Computed values

Within r2SCAN meta-GGA, a Hf–N defect pair (Hf_La–N_O) in hexagonal La2O3 (space group P-3m1) (charge -2, at a 4-fold site of O, C1 but nearly Cs symmetry, local vibrational mode: the 2nd highest of 2, mainly a stretch of Hf-N) (remark: its lab check passed, but had no case like this; may lie within the host's longitudinal optical band) is found to have a harmonic frequency of 568 cm-1 and a harmonic frequency ω with nitrogen-15 substituted for the defect's nitrogen-14 atom of 564 cm-1.

The band of the O-H stretch of OH bonded to Hf and Si (one mode per cell) at the reacting site after the step Hf-O-H* + Ti(OMe)4 → Hf-O-Ti(OMe)3* + MeOH (earlier: HfCl4 binds at O-H and loses Cl as HCl, then H2O replaces the grafted group's Cl with OH, releasing HCl (three times)) on low-cristobalite SiO2(101) (single-silanol coverage: 4.9 nm⁻²) (slab model with a cell area of 1.6 nm²) was studied in GGA-PBEsol (remark: such values missed their lab check in r2SCAN+rVV10; the product may have lower forms), where its harmonic vibrational frequency equals 3602 cm-1.

The band of the Hf-O stretch of OH bonded to Hf (one mode per cell) at the reacting site after the step O-H* + RuCp2 → O-Ru(C5H5)* + CpH on hydroxylated monoclinic HfO2(-111), with 2.3 terminal OH and 2.3 bridging OH per nm² (1.3 nm² cell) was studied in rev-vdW-DF2 (remark: such values missed their lab check in r2SCAN+rVV10; the product may have lower forms; less sure, as it couples to atoms that were held), where its harmonic vibrational frequency equals 533 cm-1.

The band of the symmetric C-H stretch of CH3 bonded to Ga (2 modes per cell) at the reacting site before the step O-GaMe2* + H2O → O-GaMe(OH)* + CH4 (earlier: GaMe3 binds at O-H and loses Me as CH4) on amorphous InGaZnO4 with a surface OH density of 6.9 nm⁻² (slab model with a cell area of 1.2 nm²) was studied in GGA-PBEsol (remark: such values missed their lab check in r2SCAN+rVV10; one small patch, and a learned potential made the glass; noisy force constants), where its ω_harm (intensity-weighted mean) equals 2949 cm-1.

A Cl–H defect pair (Cl_Se–H_i) in 2H-WSe2 (2H polytype, at the measured lattice, charge 0, Cs symmetry, local vibrational mode: the 2nd highest of 3, a bend or wag of H across its bonds to W and Cl) was studied in GGA-PBEsol, where its harmonic frequency equals 741 cm-1.

Within GGA-PBEsol, the band of the bend of SiH bonded to two Cl and Ge (the lower in wavenumber of 2 such; one mode per cell) at the reacting site after the step SiHCl3(g) → SiHCl2* + Cl* (at two bonded surface atoms (bare Ge and bare Ge)) on otherwise H-covered Si(110) (1.3 nm² cell) (remark: the product may have lower forms) is found to have a harmonic vibrational frequency of 698 cm-1.

Within r2SCAN meta-GGA, Al on Ga's site next to Be on Ga's site in wurtzite GaN (space group P63mc) (charge 0, Cs symmetry, local vibrational mode: the 4th highest of 8, in a phonon gap) (remark: its lab check passed, but had no case like this) is found to have a harmonic frequency of 449 cm-1.

Within r²SCAN+rVV10, the band of the antisymmetric C-H stretch of CH3 bonded to Al (2 modes per cell) at the reacting site after the step AlMe2(OiPr) → AlMe(OiPr)* + Me* on bare (110)-oriented Mo (slab model with a cell area of 1.1 nm²) (remark: such values missed their lab check in r2SCAN+rVV10; the product may have lower forms) is found to have an ω_harm (intensity-weighted mean) of 3088 cm-1, a Morse estimate of the anharmonic vibrational wave number of 2960 cm-1 and a harmonic frequency with H replaced by D of 2283 cm-1.

C on N's site next to Y on Al's site in wurtzite AlN (space group P63mc) (charge +3, C1 symmetry, local vibrational mode: the only one, mainly a stretch of N-C) was studied in HSE06 at r²SCAN's lattice (remark: the structure may be metastable in r2SCAN), where its harmonic frequency equals 1225 cm-1.

Within r²SCAN+rVV10, the band of the C-C stretch of CH3 bonded to C (mixed with the N-C stretch of CH2 bonded to C and N; Si-N stretch of NH bonded to Hf and Si; the lower in wavenumber of 2 such; 2 modes per cell) at the reacting site after the step N-H* + Hf(NEtMe)4 → N-Hf(NEtMe)3* + HNEtMe on (0001)-oriented β-Si3N4 with 6.0 NH2 and 6.0 NH surface species per nm² (slab model with a cell area of 1.5 nm²) (remark: such values missed their lab check in r2SCAN+rVV10; the product may have lower forms) is found to have an ω_harm (intensity-weighted mean) of 882 cm-1 and a harmonic frequency with H replaced by D of 729 cm-1.

The band of the rock of CH3 bonded to Si (the 3rd highest in wavenumber of 3 such; one mode per cell) at the reacting site after the step Ge-H* + SiMe3(NMe2) → Ge-SiMe3* + HNMe2 on H-passivated Ge(100)-2×1 surface made up of H–Ge–Ge–H dimers (slab model with a cell area of 1.3 nm²) was studied in r²SCAN+rVV10 (remark: the product may have lower forms), where its harmonic vibrational frequency equals 676 cm-1 and its harmonic frequency with H replaced by D equals 509 cm-1.

Within GGA-PBEsol, the band of the umbrella of CH3 bonded to three Ru (one mode per cell) at the reacting site after the step NMe2* → NMe* + CH3* (earlier: NMe2 is adsorbed alone) on bare (0001)-oriented Ru (slab model with a cell area of 1.0 nm²) (remark: such values missed their lab check in r2SCAN+rVV10; the product may have lower forms) is found to have a harmonic vibrational frequency of 1138 cm-1.

The band of the bend of IrH bonded to 9 Ir (the lower in wavenumber of 2 such; one mode per cell) at the reacting site before the step Me* + H* → CH4 (earlier: CH4 dissociates at a bond to H) on bare (111)-oriented Ir (slab model with a cell area of 1.0 nm²) was studied in GGA-PBEsol (remark: such values missed their lab check in r2SCAN+rVV10), where its harmonic vibrational frequency equals 367 cm-1.

The band of the bend of CH bonded to two C (the 6th highest in wavenumber of 6 such; 2 modes per cell) at the reacting site after the step RuCp2 → Ru(C5H5)* + C5H5* on bare (111)-oriented Al (slab model with a cell area of 1.1 nm²) was studied in r²SCAN+rVV10 (remark: such values missed their lab check in r2SCAN+rVV10; the product may have lower forms), where its ω_harm (intensity-weighted mean) equals 766 cm-1 and its harmonic frequency with H replaced by D equals 570 cm-1.

A C–Y defect pair (C_Al–Y_Al) in α-Al2O3 (charge -1, C1 symmetry, local vibrational mode: the 2nd highest of 2 found about its light atoms) was studied in RPBE at r²SCAN's lattice (remark: its lab check passed, but had no case like this; the structure may be metastable in r2SCAN; may lie within the host's longitudinal optical band), where its harmonic frequency equals 891 cm-1.

Within r2SCAN meta-GGA, an Al–H defect pair (Al_Si–H_i) in ZrSiO4 (space group I41/amd) (charge 0, C1 symmetry, local vibrational mode: the highest of 4, mainly a stretch of O-H) (remark: rough, as the stretch pulls hard on its neighbours) is found to have a harmonic frequency of 3378 cm-1, a harmonic frequency with the defect's H replaced by D of 2458 cm-1 and a harmonic LVM frequency with one ¹⁶O located 0.98 Å from the defect H replaced by ¹⁸O of 3367 cm-1.

Within r²SCAN+rVV10, the band of the umbrella of CH3 bonded to Al and Rh (one mode per cell) at the reacting site before the step Cl* + AlMe2* → AlMe2Cl (earlier: AlMe2Cl monomer dissociates at its bond to Cl) on bare (111)-oriented Rh (slab model with a cell area of 1.0 nm²) (remark: such values missed their lab check in r2SCAN+rVV10) is found to have a harmonic vibrational frequency of 1201 cm-1 and a harmonic frequency with H replaced by D of 907 cm-1.

A Be–S defect pair (Be_In–S_P) in zincblende InP (space group F-43m) (charge 0, C3v symmetry, local vibrational mode: the 4th highest of 6, in a phonon gap) was studied in r2SCAN meta-GGA (remark: its lab check passed, but had no case like this), where its harmonic frequency equals 239 cm-1.